Simulation summary

## Be₂TeSe (space group Pna2₁, #33)
r²SCAN+rVV10 results
theoretical density: 4.75 g/cc
decomposition energy (negative if stable): 32 meV per atom
atomization energy per atom: 3.92 eV per atom

## Ni₂CrTh₄N₇ (015) surface (space group Immm, #71)
r²SCAN+rVV10 results
surface energy per unit area: 2.0 J m⁻²

## Mo2N (space group C2/m), neutral N vacancy
r2SCAN results
vacancy-induced change in total magnetic moment: 0.00 μ_B

## InAlBr₄ (space group Pnna, #52)
derived from HSE06, and from the study of self-trapping (r²SCAN, with the carrier's self-interaction removed), with any spin-orbit correction results
calculated E_g (incl. any SOC shift) − STH level depth: 2.37 eV

## Ta₃₆C₁₇ (space group P3̄m1, #164), NM calculation
r2SCAN results
average volume per atom: 14 Å³/atom

## Ca₂₆GeS₂₇ (space group Fm3̄m, #225)
r2SCAN results
formation energy: -2.4 eV per atom

## Zr₁₉O₄N₁₇ (space group R3m, #160)
r2SCAN results
remark: the magnetic order is undecided
largest local moment: 0.15 μ_B
saturation magnetic polarisation J_s: 0.01 T
absolute DOS spin polarization at E_F: 30 %

## Cu₂HgSiSe₄ (space group I4̄2m, #121)
r2SCAN results
average volume per atom: 23 Å³/atom

## CaZrSb2 (space group R-3m), ion: Sb, by: vacancy, directions: 1
a learned potential (on structures that it relaxed and DFT didn't) results
ML-potential V_Sb hopping barrier E_mig for the easiest percolating pathway: 1.34 eV

## LaHgBi₂ (space group P4/mmm, #123)
r²SCAN+rVV10 results
theoretical density: 10.84 g/cc
decomposition energy (negative if stable): 20 meV per atom
atomization energy per atom: 3.16 eV per atom
D(E_F): 0.39 per eV per atom

## In₂₇Bi₂₅O (001) surface (space group P1, #1)
PET-MAD, on structures that it relaxed and DFT didn't results
remark: on the InBi11 side of (001), O next to In, H to O
co-adsorption energy of neighbouring H₂O fragments from a machine-learning interatomic potential at its own optimised geometries: -0.57 eV

## GaAlSb₂ (space group R3m, #160)
r2SCAN results
total magnetic moment per atom: 0.0 Bohr magnetons per atom